[PBEsol] FeNiB2, (010)-oriented slab, about 7 Å thick (on the ordered crystal's own axes): WF = 4.82 eV